Simulation summary

| crystal | functional | remark | reaction energy E_rxn, non-interacting separate adsorbates [eV] |
|---|---|---|---|
| reaction Mo((CH3)3CN)2(N(CH3)2)2* → Mo((CH3)3CN)(N(CH3)2)2* + (CH3)3CN* on Si-terminated Mo5Si3(110) | rev-vdW-DF2 | this method puts whole depositions too far uphill | -1.66 |